DFT results

When the Cl-transfer step from adsorbed SiCl<sub>3</sub> to the Rh(211) surface, SiCl<sub>3</sub>* → SiCl<sub>2</sub>* + Cl* is calculated with harmonic transition-state theory on rev-vdW-DF2 (remark: this method missed its lab check on barriers; no saddle was found on the path), the log10(k<sub>f</sub>/s⁻¹) at 200 °C is 12.1, the log10(k<sub>f</sub>/s⁻¹) at 300 °C is 12.3, the log10(k<sub>f</sub>/s⁻¹) at 400 °C is 12.5 and the log₁₀(k_−1/s⁻¹), reverse step, per site with θ = 1 for each reacting adsorbate, T = 300 °C is 2.4.

When the aqueous conversion of [HfCl(OH)2(H2O)4]⁺ (pentagonal bipyramidal, singlet) to [HfCl(OH)2(H2O)5]⁺ (dodecahedral, singlet) (balanced by liquid water) is calculated with r2SCAN-D4/SMD//B3LYP-D4 with no outer waters (remark: not checked against measurements), the Gibbs energy change under standard-state conditions at 25 °C is 15.2 kJ mol⁻¹.

When 3-layer WSe<sub>2</sub> with AbA BcB CbC stacking (site letters run upward through the stack, cations lowercase and anions uppercase) is calculated with rev-vdW-DF2 (remark: not checked against measurements), the interlayer gap d between layers 1 and 2 from the bottom, measured between facing atomic planes is 3.184 Å and the interlayer gap d between layers 2 and 3 from the bottom, measured between facing atomic planes is 3.175 Å.

When a Ga self-interstitial in IGZO (space group #10) (Ga and Zn ordered in rows, charge +2, spin 1/2, about Cs symmetry, nucleus: Ga with 5 O at 1.86 to 2.03 Å, 4.85 Å from the atom with the most spin) is calculated with HSE06 hybrid DFT (remark: this charge is never the stable one; the isotropic part lacks core polarization), the principal value of A(⁶⁹Ga) closest to zero is 43.4 MHz, the gallium-69 hyperfine parameter along the principal axis of second-strongest coupling is 43.6 MHz and the ⁶⁹Ga A-tensor eigenvalue of largest magnitude is 46.7 MHz.

When the gas-phase ion-pair formation e⁻ + BCl2(OH) → BCl(OH)⁺ + Cl⁻ + e⁻ is calculated with ωB97M-V//ωB97X-D3(BJ) (remark: not checked against measurements), the thermochemical threshold at 0 K is 8.56 eV.

We ran r2SCAN + Landauer transport on Mn on the Ni site at the Σ3 (111)[1-10] symmetric tilt grain boundary of CsCl-type NiAl (3.52 solute atoms/nm²) (remark: this method missed its lab check on pure metals' clean boundaries; what a magnetic solute adds depends strongly on the functional; may not be converged) and found that its excess specific resistance relative to the clean boundary is 0.361 fΩ m², its area-normalized resistance is 1.06 fΩ m², its ⟨R⟩, average electron reflection probability is 53.4 % and its G/A (Landauer) is 0.5035 ×10¹⁵ S/m².

When S_Ir at the (111) CTB in iridium (space group #225) is calculated with RPBE on r2SCAN geometries (remark: not checked against measurements; a lower structure may be missing), the E<sub>seg</sub> at the site nearest the fault plane, negative for binding is -0.185 eV.

When hexamethyldisiloxane adsorbed on hydroxylated α-Al2O3(0001), with 15.3 bridging OH per nm² (molecular adsorption, coverage 0.73 nm⁻²) is calculated with RPBE-D3//r2SCAN+rVV10 (remark: not checked against measurements), the adsorbate binding energy E<sub>b</sub> (more negative = stronger binding) is -0.89 eV.